Task: estimate the HSE06 + Boltzmann transport with a constant mean free path result for rhombohedral Sr$_{2}$Au$_{6}$Zn$_{3}$ (R$\bar{3}$c, #167) (r2SCAN lattice parameters and atomic positions) (remark: the same calculation in r2SCAN missed its lab check; the mean Hall coefficient's sign depends on the scattering that is assumed).
Answer: effective carrier density derived from the magnitude of the averaged Hall coefficient at 295 K 9.08 ×10²² cm⁻³ and μ$_{Hall}$/ℓ (T = 295 K, MFP ℓ in nm) 0.397 cm2/V·s

Task: estimate the HSE06 + Boltzmann transport with a constant mean free path result for Pd3P (Pnma) (r2SCAN structure, axes c < a < b) (remark: the same calculation in r2SCAN missed its lab check).
Answer: effective carrier density derived from the magnitude of the averaged Hall coefficient at 295 K 10.6 ×10²² cm⁻³ and μ$_{Hall}$/ℓ (T = 295 K, MFP ℓ in nm) 0.335 cm2/V·s

Task: estimate the HSE06 + Boltzmann transport with a constant mean free path result for trigonal Ba$_{7}$Al$_{13}$ (P$\bar{3}$m1, #164) (r2SCAN lattice parameters and atomic positions) (remark: the same calculation in r2SCAN missed its lab check; so anisotropic that a polycrystal's value can lie far from the mean).
Answer: effective carrier density derived from the magnitude of the averaged Hall coefficient at 295 K 1.19 ×10²² cm⁻³ and μ$_{Hall}$/ℓ (T = 295 K, MFP ℓ in nm) 1.52 cm2/V·s

Q: What does PBEsol + Boltzmann transport with a constant mean free path give for hexagonal Zr$_{2}$PbC (P6$_{3}$/mmc, #194) (r2SCAN lattice parameters and atomic positions) (remark: the same calculation in r2SCAN missed its lab check; so anisotropic that a polycrystal's value can lie far from the mean)?
A: The effective carrier density derived from the magnitude of the averaged Hall coefficient at 295 K is 2.15 ×10²² cm⁻³ and the μ$_{Hall}$/ℓ (T = 295 K, MFP ℓ in nm) is 2.04 cm2/V·s.